* HfTaAg (P4/nmm), (100) surface, 13.5 Å film: r²SCAN+D3(BJ) workfunction 3.74 eV
* RhCu3Ga3(0001) (P6_3/m, No. 176), d_slab = 4.1 Å: DFT (PBEsol) workfunction 4.48 eV
* PtSbAs(001) (P2_1/c, No. 14), d_slab = 6.3 Å: DFT (r2SCAN) workfunction 4.97 eV
* Y2CuGa(110) (P4/mmm, No. 123), d_slab = 9.7 Å: hybrid DFT (HSE06) workfunction 3.45 eV
* Mg2In3 (R-3m), (0001) surface, 12.2 Å film: HISS workfunction 4.25 eV
* Zr2FeIn, (110)-oriented film, thickness t ≈ 9 Å (ordered-cell indices), Al substitution at the outermost In sites: BEEF-vdW workfunction 4.16 eV
* Pt2Ag3 (P42/m), (110) surface, 8.9 Å film: optB88-vdW workfunction 5.03 eV
* Cs2Ge3Te5(010) (C2/m, No. 12), d_slab = 6.5 Å: r²SCAN+rVV10 workfunction 4.13 eV
* La8AgGa2(100) (C2/m, No. 12), d_slab = 18.1 Å: mBEEF workfunction 2.90 eV
* Nb5Ru(110) (P4/mmm, No. 123), d_slab = 4.5 Å: hybrid DFT (HSE06) workfunction 4.36 eV
* Ca2YGa6(10-10) (P6/mmm, No. 191), d_slab = 19.0 Å: hybrid DFT (HSE06) workfunction 4.16 eV
* Fe2Pd7(010) (Fmmm, No. 69), d_slab = 11.3 Å: hybrid DFT (HSE06) workfunction 4.64 eV